crystal, symmetry, case, theory, remark, formation energy [eV]
ordered MoSe1.5Te0.5, #156, "neutral vacant Se site (site 1 of 3), pure-element reservoirs, 24-atom supercell", PET-OMAD-S (machine-learned potential), doubtful: it includes the strain energy of another functional's geometry, 3.2
Hf4C3Ge, P63/mmc, "neutral Hf vacancy (3-fold site), 48-atom cell, from the pure elements", MACE-MPA-0 (machine-learned potential), -, 4.9
cesium magnesium iodide Cs2MgI4, #139, "neutral vacant I site (next to 2 Mg), pure-element reservoirs, 35-atom supercell", r²SCAN+rVV10, doubtful: it includes the strain energy of another functional's geometry, 3.9
Zr2Cu2GeSiP2, P-4m2, "neutral P-on-Ge antisite, 32-atom cell, from the pure elements", LDA, doubtful: it includes the strain energy of another functional's geometry, -0.4